First-principles data

silica (SiO2), Si PKA, α-quartz form, 0 K, 180-atom system, one knock-on event transferring 29.7 eV in the [-0.76 1 -0.24 0.7] direction to an atom with 4 bonded O neighbours, aimed 9° away from one, initial line of flight missing the O site 1.6 Å ahead by 0.2 Å / r2SCAN molecular dynamics / excess potential energy over the defect-free crystal at t = 37.07 fs 19.67 eV / excess potential energy over the defect-free crystal at t = 56.87 fs 21.95 eV / excess potential energy over the defect-free crystal at t = 82.84 fs 19.47 eV / excess potential energy over the defect-free crystal at t = 123.93 fs 19.02 eV / excess potential energy over the defect-free crystal at t = 185.37 fs 16.88 eV / excess potential energy over the defect-free crystal at t = 278.12 fs 15.30 eV
IGZO (InGaZnO4) [No. 10], aluminum-fluorine pair (AlGa–FO), Ga and Zn ordered in rows, charge +1, on the O site with 1 Ga at 1.94 Å and 3 In at 2.21 to 2.23 Å, atom: F with 1 Al at 2.04 Å and 3 In at 2.39 to 2.43 Å, part of the defect / PBEsol ΔSCF on r2SCAN geometries (remark: such values missed their lab check, which had only other elements) / ΔEB(F 1s) relative to F_O (q = +1) -0.01 eV
bare monoclinic HfO2(-111), C atom (bonded to 3 H and C) of intact adsorbed acetic acid, coverage 0.76 per nm² / r2SCAN+rVV10 (remark: at best metastable, as a reacted form is lower) / C–H bond length 1.09 Å / interatomic distance between bonded C atoms 1.51 Å / height relative to the topmost heavy atom of the surface before adsorption 2.3 Å
the reaction CCHCH(O)CC* → CCCHO* + CHC* on Ru(10-15) / RPBE//rev-vdW-DF2 / barrier height from the adsorbed reactant to the transition state 0.80 eV
bare TiC(100) surface, reaction BuSH → SBu* + H* (by S-H scission; BuSH = butanethiol), 1.21 nm² of surface per supercell / optB88-vdW//r2SCAN+rVV10 (remark: r2SCAN+rVV10 missed its lab check on barriers) / activation barrier relative to the adsorbed state 0.37 eV / TS energy relative to separated reactants -0.70 eV
silicon carbide (SiC) [No. 186], S_Si at the (0001) double Shockley stacking fault (2SSF) of type (6,2), 4H polytype, Zhdanov symbol read towards the Si-terminated face, charge state q = 0 / r2SCAN (VASP) / sulfur Bader net charge at the nearest site to the fault plane 0.1 e / closest sulfur–carbon contact at the position nearest the plane of the fault 1.800 Å / distance of the S atom from its nominal position when occupying the site nearest the fault plane 0.52 Å / Bader charge on S in the bulk-like region far from the fault 0.3 e / shortest S–C bond length far from the fault 1.804 Å / off-site shift Δr(S) at a site remote from the fault 0.25 Å
p(2×2)-O/Ir(111) (0.25 ML, fcc hollow), Si atom (bonded to 3 H and N; one of 3 alike) of intact adsorbed trisilylamine, θ = 0.98 nm⁻² / r2SCAN ΔSCF on r2SCAN+rVV10 geometries (remark: its lab check passed, but had no case like this; at best metastable, as a reacted form is lower) / Si 2p3/2 BE (vs. EF, one-point calibration to experiment) 100.56 eV
Lu2Ni2In [No. 65], r2SCAN-relaxed structure, c < a < b / PBEsol / specific Sharvin conductance, (111) plane 0.669 ×10¹⁵ S/m²
bare W(110), H2 adsorbed on a full inhibitor layer of trimethoxy(propyl)silane (bound by Si(nPr)(OMe)3 → SiC5H13O2* + CH2O* + ½ H2; 2.0 per nm²), 1.48 nm² cell / r2SCAN+rVV10 (remark: this method missed its lab check on layers' densities and losses; the reference surface relaxed to a lower form) / adsorption energy of the intact molecule, negative when bound -0.05 eV
clean α-Al2O3(0001) surface, Cl atom (bonded to Al of the surface) of the adsorbed product of the step MoCl5 → MoCl4* + Cl*, θ = 0.73 nm⁻² / r2SCAN ΔSCF on r2SCAN+rVV10 geometries (remark: not checked against measurements; the product may have lower forms) / Cl 2p3/2 XPS chemical shift referenced to the Cl atom bonded to H in the free HCl molecule -3.91 eV / initial-state contribution to the Cl 2p3/2 core-level shift relative to Cl bonded to H in gas-phase HCl -1.81 eV / final-state effect on the Cl 2p3/2 core-electron binding energy shift from Cl bonded to H in gaseous HCl -2.10 eV
bare Si(001)-2×1, band of the rock of SiH2 bonded to Cl and Si (mixed with the motion of the slab's own bonds; one mode per cell) at the reacting site after the step SiH3Cl(g) → SiH2Cl* + H* (at the two atoms of one dimer (bare Si and bare Si)), computational cell 2.4 nm² in area / r2SCAN+rVV10 (remark: the product may have lower forms) / contrib. of named motion to band 65 %
amorphous In-Ga-Zn-O (In:Ga:Zn = 2:3:1), metal with a share of the trapped electrons at an O vacancy (charge 0) / HSE06 ΔSCF on r2SCAN geometries (remark: not checked against measurements; a learned potential made the glass; some sites may ionize in a larger cell) / In 3d core-level shift (CLS) averaged over 5 In sites and referenced to the mean In binding energy in the defect-free film -0.71 eV / min. ΔBE(In 3d) (5 In sites, vs. mean In BE of the defect-free film) -1.38 eV / highest In 3d core-level shift among 5 In sites, relative to the mean In 3d binding energy of the defect-free film -0.19 eV / In 3d binding energy shift scatter (1σ, 5 sites where the selected atom is In) 0.49 eV